Computed values

Formula & Symmetry & System & Functional & Remark & Result \\
\hline
extra In atom in hydrogenated amorphous silicon carbide (SiC:H) with 42% H & - & Fermi level at the middle of the band gap & r2SCAN+rVV10 on r2SCAN geometries & not checked against measurements; the glass is a bond-switching model; no lower charge was tried & ground-state charge state 0.00 e \\
exchange equilibrium [Hf(OH)6]^2- + H2O2 <=> [Hf(O2)(OH)4(H2O)]^2- + H2O in aqueous medium & - & ligand, in any protonation state: peroxide & r2SCAN-D4/SMD//B3LYP-D4 with 12 explicit outer waters & not checked against measurements, and ωB97M-V/SMD's mean absolute error on binding constants is 1.8 log units; a structure keeps a stray imaginary mode & log Keq at 25 °C 6.1 \\
amorphous Si3N4 with 4.3×10¹⁴ cm⁻² NH2 and 4.3×10¹⁴ cm⁻² NH & - & reaction [CHO2]* + HfCl4 → Cl* + [CHO2]HfCl3 at a full inhibitor layer of HCOOH (bound by HCOOH + NH2* → CHO2* + NH3; 4.3 per nm²), A = 1.16 nm², P = 10 Pa & transition-state theory on optB88-vdW//r2SCAN+rVV10 & not checked against measurements; its edge-sharing tetrahedra may be unusually reactive; one patch of a glass that a learned potential made; the slab has a lower form; with estimated vibrations & log k (base 10, k in s⁻¹) for the surface reaction from the adsorbed state at 250 °C -8.5 \\
the reaction CCHCCHC* → CCHC* + CHC* on Ni(111) & - & - & rev-vdW-DF2 & - & breaking C–C bond length in the transition state 2.15 Å; modulus of the imaginary harmonic frequency of the transition structure on a rigid slab 282 1/cm; total net Bader charge of the adsorbed species in the TS geometry -1.22 e; ZPE correction to the forward barrier -0.09 eV \\
clean (110)-oriented NiAl surface & - & F atom (in F5W; bonded to W, and to Al of the surface; F-W 2.07 Å, F-surface Al 1.87 Å; one of 2 alike) of reacted WF6 (split into F5W (on Al and Ni) and F (on Al)), at a coverage of 1.08/nm² & PBEsol ΔSCF on r2SCAN+rVV10 geometries & not checked against measurements; other products may be lower & F 1s binding energy plus the adsorbate-free surface's work function minus the 1s binding energy of F bonded to W in gaseous WF6 -3.16 eV \\
Ti2ReB2 & P4/mbm & r2SCAN structure & LAK & - & Fermi velocity averaged over the Fermi surface 5.87 ×10⁵ m/s \\
CaF2-type PtAl2 & - & at the r2SCAN equilibrium geometry & r2SCAN + Boltzmann transport with a constant mean free path & this method missed its lab check & ordinary low-field Hall coefficient RH at 295 K (negative for electrons) 0.518 ×10⁻¹⁰ m³/C \\
an isolated pair of neutral Cl and Mn atoms & - & lowest electronic state found, head-on collision, by centre-of-mass energy & scalar-relativistic Hartree-Fock & not checked against measurements & r_min(E = 1000 eV) 0.4741 Å; r_min(E = 3000 eV) 0.3152 Å \\
V_O defect in amorphous In-Ga-Zn oxide, In/Ga/Zn = 1/4/1 & - & N = 174 atoms, sample 6 & HISS + transition-state theory with r2SCAN prefactors & a learned potential made the glass; not checked against measurements; the highest saddle's energy is only estimated & log10 of the effective defect diffusivity in cm²/s at 100 °C, Fermi level at the conduction band minimum, including trapping at charge 0 -44.3; log10 of the effective defect diffusivity in cm²/s at 200 °C, Fermi level at the conduction band minimum, including trapping at charge 0 -35.2; log10 of the effective defect diffusivity in cm²/s at 300 °C, Fermi level at the conduction band minimum, including trapping at charge 0 -29.4; log10 of the effective defect diffusivity in cm²/s at 400 °C, Fermi level at the conduction band minimum, including trapping at charge 0 -25.2 \\
amorphous In-Ga oxide (In:Ga = 1:5) & - & O atom (bonded to 2 In and 2 Ga; 2.78 Å from the defect) at an O vacancy (charge +2; the missing O was bonded to 1 In and 2 Ga; nearest metals Ga at 2.0 Å, In at 2.4 Å, Ga at 2.5 Å, Ga at 3.4 Å and Ga at 3.7 Å) & DFT (r2SCAN) & such values missed their lab check; a learned potential made the glass; the structure isn't a minimum in HSE06; includes a lasting rearrangement of the glass & C_Q(¹⁷O) -3.17 MHz; ηQ 0.80 \\
reaction cyclo[CH(SiCl)CHCHCHCH]* → cyclo[CH(Si)CHCHCHCH]* + Cl* on Si-terminated C49-TiSi2(021) (axes a < c < b) & - & - & rev-vdW-DF2 & this method missed its lab check & energy barrier for the surface reaction from the adsorbed initial state 0.59 eV \\
the aqueous cleavage of the Ga-As bond of Ga(OH)2(H2O)-AsH2 (a cluster model of GaAs) by H3PO4 & - & 3 further explicit waters, etchant at 1 mol/L, a path on which the metal first binds the new group & r2SCAN-D4/SMD//B3LYP-D4 & this method missed its lab check; the change with temperature is unreliable; the metal has fewer neighbors than in many solids, so may react far more easily than its film; the metal may hold too few waters; ωB97M-V's barriers on metals are below measured ones & common logarithm of the transition-state theory (TST) rate per bond per second in 1 molar etchant at 80 °C 4.1; common logarithm of the transition-state theory (TST) rate per bond per second in 1 molar etchant at 160 °C 5.7 \\
SiO2 on Si(110) & - & Si atom (bonded to 3 Si at 2.35 to 2.41 Å; 2.1 Å from the defect's centre; 3.0 Å into the Si from the interface) at a Si vacancy (charge -1; spin moment 1 μB; 4.8 Å into the Si from the interface) in a stack & r2SCAN ΔSCF on HSE06 geometries & atoms' shifts narrowly missed their lab check; one small model of the interface; the mean of any spin-split line; includes a move of the unpaired electrons, which photoemission may not show; the frozen core made Si's shifts 12% too large in test molecules & Si 2p binding energy shift with respect to the average in the interior of defect-free silicon -1.02 eV \\
organosilicate glass (SiCOH) with one methyl group to three Si (modelled as Si30C10O55H30) & - & one CH4 molecule, at one cell's bottleneck, centred 1.69 Å from the nearest atom of the undisturbed glass, closest contact H to H 1.99 Å & r2SCAN+rVV10 & the glass is a bond-switching model; a lower path may be missing & hop distance over the barrier 2.7 Å; greatest start-to-end displacement of an atom of the glass matrix in the activated hop 2.0 Å; Em of that single hop from its higher-energy site (coarser settings) 0.08 eV; migration energy Em for that individual jump from its deeper side, computed with coarser settings 0.46 eV \\
reduced-density amorphous InGaZnO4 (ρ = 5.53 g cm⁻³) & - & O atom (bonded to 1 In, 1 Ga and 1 Zn; 3.73 Å from the defect) at an O vacancy holding one H (charge +1; as H on metal; the missing O was bonded to 3 In and 1 Ga; nearest metals Ga at 1.9 Å, In at 2.3 Å, In at 2.4 Å, In at 2.5 Å and In at 3.0 Å) & HSE06 on r2SCAN geometries & such values missed their lab check; a learned potential made the glass & C_Q(¹⁷O) 5.72 MHz \\
a free-standing (001) film of 6 cation layers cut from polar orthorhombic (Pca21) HfO2 & - & polar axis c, with 1 × (OH⁻ added on the positive face and H⁺ added on the negative face) per 26 Å² cell & r2SCAN+rVV10 & not checked against measurements & bulk-normalized polar displacement at the slab center (component along the bulk polarization) 109 %; mid-film cation–anion polar displacement (in-plane magnitude) 0.006 Å; out-of-plane cation displacement relative to the anions at the slab centre (towards the positive face) 0.314 Å \\
orthorhombic Ca2MgPt2 & Immm, No. 71 & - & r2SCAN+SOC & not checked against measurements & ballistic-limit conductance per cross-sectional area, current crossing the (111) plane 0.506 ×10¹⁵ S/m²; average Sharvin conductance per unit area over all plane orientations 0.477 ×10¹⁵ S/m² \\
amorphous indium gallium zinc oxide with an atomic ratio of In:Ga:Zn = 1:2:1 & - & Zn atom (bonded to 3 O; to 4 O without the defect; 1.51 Å from the defect) at an O vacancy (charge 0; the missing O was bonded to 1 Ga and 3 Zn; nearest metals Zn at 1.5 Å, Zn at 1.6 Å, Zn at 1.6 Å, Ga at 2.7 Å and In at 3.5 Å) & DFT (r2SCAN) & such values missed their lab check; a learned potential made the glass; the sign means little, as η is near 1 & nuclear quadrupole coupling constant C_Q of ⁶⁷Zn 21.2 MHz; ηQ 0.98 \\
the reaction Ru(CH2CHCH2)(cod)* → Ru(cod)* + CH2CHCH2* on Ru(0001) & - & cod: 1,5-cyclooctadiene & harmonic transition-state theory on r2SCAN+rVV10//rev-vdW-DF2 & the same calculation in rev-vdW-DF2 missed its lab check on barriers; the saddle has no imaginary mode on a rigid slab & log10 k_fwd (s⁻¹) at 200 °C 10.8; log10 k_fwd (s⁻¹) at 300 °C 11.3; log10 k_fwd (s⁻¹) at 400 °C 11.7; log₁₀(k_−1/s⁻¹), reverse step, per site with θ = 1 for each reacting adsorbate, T = 300 °C 8.3 \\
tetragonal PbTiO3 & P4mm, No. 99 & arsenic dopant on a lead site & hybrid DFT (HSE06) & this method missed its lab check on levels & PL band width W(300 K) for hole capture by the 0 state 0.65 eV \\
reaction CHCHC(CHC)CHCH* + O* → CHCHC(CHC)CHC* + OH* on the Co(0001) surface & - & - & RPBE//rev-vdW-DF2 & - & transition-state energy relative to the separately adsorbed reactants 1.30 eV \\
Kr + Ir system (two neutral atoms in free space) & - & lowest-lying state found, measured from the free-atom dissociation limit & scalar-relativistic LDA & not checked against measurements; lacks spin-orbit coupling, which matters here & E_int at R = 1.1 Å 139.0 eV; E_int at R = 1.2 Å 87.40 eV; E_int at R = 1.3 Å 55.14 eV; E_int at R = 1.4 Å 34.66 eV; E_int at R = 1.5 Å 21.54 eV; E_int at R = 1.6 Å 13.13 eV \\
amorphous In-Ga oxide (In:Ga = 1:2) & - & O atom (bonded to 2 In and 1 Ga; 3.09 Å from the defect) at an O vacancy (charge 0; the missing O was bonded to 1 In and 2 Ga; nearest metals Ga at 1.6 Å, Ga at 1.8 Å, In at 2.2 Å, Ga at 3.2 Å and Ga at 3.5 Å) & HSE06 on r2SCAN geometries & such values missed their lab check; a learned potential made the glass & C_Q(¹⁷O) 5.58 MHz \\
Si(100)-(2×1), with one Cl on each dimer atom & - & etch step (*Ge)2(*GeCl)SiCl + Cl(g) → (*Ge)2SiCl2 + *GeCl• (Cl• breaking the Si-Ge dimer bond, from the Si side; Ge in place of three of the site's Si neighbours), 1.18 nm² cell & HSE06-D3(BJ)//r2SCAN+rVV10 & this method missed its lab check on barriers; its electronic state is in doubt; other bonds change too; semilocal DFT tends to lower or remove radicals' barriers; the etchant has already bound at the start; the saddle covers only part of the step; the saddle may be that of another motion & reverse activation barrier, Ea,rev 0.96 eV \\